With PBE, we obtain for Re2P (space group Pnma) a net magnetization of 0.00 μ_B/atom. With HSE06+D3, we obtain for CdAsO2Cl (space group P1) a calculated direct gap Eg^dir of 4.69 eV, a crystallographic density Dx of 4.80 g/cm^3 and an energy above the convex hull of competing phases of 5 meV/atom. With PBE, we obtain for ScPdSn (space group P-62c) a net magnetization of 0.00 μ_B/atom. With r2SCAN, we obtain for villiaumite (NaF) a crystallographic density Dx of 2.88 g/cm^3, an energy above the convex hull of competing phases of -623 meV/atom and a cohesive energy (E_coh) of 3.93 eV atom⁻¹. When it is measured, the density is 2.78 g/cm³ (villiaumite) and the cohesive energy is 3.96 eV per atom (NaCl type). Calculations on AgF3 (space group R-3c) with HSE06 yield a volume per atom of 15.2 A^3/atom. Calculations on CsScMo2O8 (space group P-3m1) with r2SCAN+U yield a net magnetization of 0.00 μ_B/atom. With r2SCAN+U, we obtain for LiZn2V3O8 (space group C2/m) a volume per atom of 10.2 A^3/atom. Calculations on Sr2CaReO6 (space group P21/c) with r2SCAN (remark: the magnetic order is undecided) yield a maximum local moment m_max of 0.43 μB, a μ_0M_s of 0.08 T, an absolute spin polarisation at the Fermi level of 100 % and a min(E_non-FM) − EFM of 2 meV per magnetic atom. With r2SCAN, we obtain for NiI (space group P-3m1) a volume per atom of 25.5 A^3/atom. With HSE06, we obtain for KGe3AsS5 (space group P1) a calculated direct gap Eg^dir of 2.23 eV. Calculations on LiMnRuBr6 (space group P312) with r2SCAN+U+rVV10 yield a formation enthalpy of -0.95 eV atom⁻¹. With PBE, we obtain for CaYRu4 (space group P6_3mc) a crystallographic density Dx of 8.28 g/cm^3, an energy above the convex hull of competing phases of 34 meV/atom, a cohesive energy (E_coh) of 5.64 eV atom⁻¹ and a DOS at EF of 1.25 per eV per atom.